r²SCAN run on cubic AcAs (Fm-3m), NSP calculation finished: ΔE_f = -1.8 eV/atom
r²SCAN run on rhombohedral Mg2Pt3O6(OH)4 (R-3) finished: mean atomic volume = 14 Å³/atom
r²SCAN run on tetragonal LiBaAgSiO4 (I-4) finished: net magnetization = 0.0 μB per atom
r²SCAN run on monoclinic Lu3C2 (C2/m) finished: G = 64 GPa, elastic modulus (E) = 155 GPa
r²SCAN run on rhombohedral Co5Ga4As2 (R-3m) finished: bulk modulus B_0 = 50 GPa
r2SCAN+rVV10 run on monoclinic ZrSi3S8 (P21/c) finished: bulk modulus B_0 = 23 GPa
RPBE run on monoclinic FeCoSi2 (P21/m), (011) slab finished: H adsorption energy (RPBE) = -0.20 eV, Cl adsorption energy (RPBE) = -1.07 eV, DFT-RPBE ΔΔE_ads(H − Cl) = 0.88 eV
r²SCAN run on Lu7Zr8N16 (R-3m) finished: ΔE_f = -1.9 eV/atom
r²SCAN run on trigonal ScFeOs2Al2 (P-3m1), (10-11) slab finished: surface energy = 2.1 J m-2
HSE run on monoclinic Mg2Sn2AsP3 (C2) finished: theoretical direct band gap = 1.92 eV, theoretical electronic band gap E_g with SOC included = 1.89 eV
HSE run on monoclinic LaY7O12 (C2/c) finished: theoretical direct band gap = 5.64 eV, theoretical electronic band gap E_g with SOC included = 5.58 eV, crystallographic density D_x = 5.20 g/cc, E_hull (compound itself excluded from the hull) = 13 meV/atom
r²SCAN run on orthorhombic TaZn2P3 (Cmc21), H_i finished: binding energy E_b of one inserted H atom = -0.54 eV, volume change on inserting one H atom = -0.6 Å³, net spin moment change of the simulation cell after inserting one hydrogen atom = 1 μ_B
r²SCAN run on rhombohedral CaHf(BO3)2 (R-3) finished: ΔE_f = -3.2 eV/atom
r2SCAN, from the Fermi surface run on Ta2ReAl3 (P63/mmc) finished: direction-averaged plasma frequency = 2.62 eV
r2SCAN+rVV10 run on LiZnSnSbO6 (R3) finished: effective mass of electrons = 0.32 m₀
r²SCAN run on hexagonal LiCu3AlSbO6 (P-6c2) finished: mean atomic volume = 11 Å³/atom
GGA-PBEsol run on Rh2SiSb (P21/m) finished: mean atomic volume = 16 Å³/atom
r2SCANh run on PbCu16Zn7Ge7SiS32 (P1) finished: ΔE_f = -0.6 eV/atom
r2SCANh run on triclinic Ag3AuIn2(SO4)6 (P-1) finished: theoretical direct band gap = 1.90 eV, crystallographic density D_x = 4.52 g/cc, E_hull (compound itself excluded from the hull) = 20 meV/atom
derived from HSE06, and from the study of doping limits (r2SCAN, against HSE06's band edges) run on Mg3Ga4Al2Te12 (P1) finished: separation of the n-type and p-type Fermi-level pinning energies = 0.61 eV
HSE run on triclinic Be8Hg2Po7Te3 (P1) finished: theoretical direct band gap = 1.98 eV, theoretical electronic band gap E_g with SOC included = 1.28 eV
HSE run on hexagonal MoGa2 (P6222) finished: crystallographic density D_x = 8.57 g/cc, E_hull (compound itself excluded from the hull) = 166 meV/atom
r2SCAN+rVV10 run on tetragonal Hg4Zn3BeSe8 (P-4) finished: G = 22 GPa, elastic modulus (E) = 59 GPa
r²SCAN run on orthorhombic HfTaSi (Pnma) finished: crystallographic density D_x = 12.25 g/cc, E_hull (compound itself excluded from the hull) = -37 meV/atom, cohesion energy = 7.07 eV/atom, total DOS at the Fermi energy = 0.47 per eV per atom